* A-La2O3 (01-11) surface: r2SCAN+rVV10 ionization energy 5.04 eV